crystal; case; theory; remark; adsorbate-induced VL shift vs. the surface before adsorption [eV]
OH-terminated amorphous SiO2 (4.1 OH nm⁻²); intact adsorbed CF3COOH, adsorbed at an areal density of 0.69/nm²; r2SCAN on r2SCAN+rVV10 geometries; "one small patch, and a learned potential made the glass; the surface is metastable, as it has a lower form"; 0.04
bare GaN(10-10) surface; reacted InMe3 (split into CH3In (on Ga and N), CH3 (on N) and CH3 (on Ga)), adsorbed at an areal density of 1.01/nm²; r2SCAN on r2SCAN+rVV10 geometries; other products may be lower; -0.60
amorphous Al2O3 with 7.2 OH per nm²; intact adsorbed hexafluoroacetylacetone (enol), coverage 0.90 per nm²; r2SCAN on r2SCAN+rVV10 geometries; "one small patch, and a learned potential made the glass; the surface is metastable, as it has a lower form"; 0.07
amorphous Si3N4 slab terminated by NH2 (4.3 nm⁻²) and NH (4.3 nm⁻²); intact adsorbed InMe3, adsorbed at an areal density of 0.86/nm²; r2SCAN on r2SCAN+rVV10 geometries; "one small patch, and a learned potential made the glass; the surface is metastable, as it has a lower form; at best metastable, as a reacted form is lower"; 0.76
Si(100)(2×1) with 0.5 ML OH and 0.5 ML H paired on each dimer, with OH confined to one side of the row; reacted Cl2 (split into 2 × Cl (on Si)), adsorbed at an areal density of 0.85/nm²; r2SCAN on r2SCAN+rVV10 geometries; other products may be lower; 0.30
hydroxylated monoclinic HfO2(-111) surface (2.3 terminal OH/nm², 2.3 bridging OH/nm²); intact adsorbed HfCp(NMe2)3, adsorbed at an areal density of 0.76/nm²; r2SCAN on r2SCAN+rVV10 geometries; -; -1.01
bare AlN(10-10) surface; reacted EtSH (split into C2H5S (on Al) and H (on N)), adsorbed at an areal density of 1.08/nm²; r2SCAN on r2SCAN+rVV10 geometries; other products may be lower; -0.20
clean Ge(100)-p(2×2) surface with asymmetric dimers; reacted NF3 (split into F2N (on Ge) and F (on Ge)), adsorbed at an areal density of 0.78/nm²; r2SCAN on r2SCAN+rVV10 geometries; other products may be lower; 0.66
clean (-111) face of ZrO2 in the monoclinic phase; reacted acetylacetone (enol) (split into C5H7O2 (on Zr) and H (on O)), adsorbed at an areal density of 0.75/nm²; r2SCAN on r2SCAN+rVV10 geometries; other products may be lower; -0.69
Si-terminated (0001) surface of 4H-SiC with one hydrogen atom adsorbed on each terminal Si; reacted H2O2 (split into OH (with H from the slab, on Si) and H2O (with no bond to the surface)), adsorbed at an areal density of 1.02/nm²; r2SCAN on r2SCAN+rVV10 geometries; other products may be lower; -0.29
bare MgO(100); reacted acetylacetone (enol) (split into C5H7O2 (on Mg) and H (on O)), coverage 0.71 per nm²; r2SCAN on r2SCAN+rVV10 geometries; other products may be lower; 0.10
hydroxylated bixbyite In2O3(111), with 3.4 bridging OH per nm²; adsorbed product of the step O-H* + Hf(NMe2)4 → O-Hf(NMe2)3* + HNMe2, coverage 0.56 per nm²; r2SCAN on r2SCAN+rVV10 geometries; the product may have lower forms; 0.35
bare GaAs(110); intact adsorbed MeOH, coverage 0.74 per nm²; r2SCAN on r2SCAN+rVV10 geometries; -; -0.54
clean amorphous InGaZnO4; intact adsorbed SiMe3Cl, adsorbed at an areal density of 0.86/nm²; r2SCAN on r2SCAN+rVV10 geometries; "one small patch, and a learned potential made the glass; at best metastable, as a reacted form is lower"; -1.12
bare Si0.5Ge0.5(100), with buckled dimers (p(2×2)); reacted SiHCl3 (split into Cl2HSi (on Ge) and Cl (on Si)), coverage 0.82 per nm²; r2SCAN on r2SCAN+rVV10 geometries; "one random arrangement of the alloy; other products may be lower"; 0.08
clean (101)-oriented anatase-type TiO2 surface; intact adsorbed MoO2Cl2, adsorbed at an areal density of 0.86/nm²; r2SCAN on r2SCAN+rVV10 geometries; partly dissociated, with a bond stretched by over 18%; 0.52
bare InP(110) surface; intact adsorbed acetylacetone (enol), adsorbed at an areal density of 0.68/nm²; r2SCAN on r2SCAN+rVV10 geometries; -; -0.99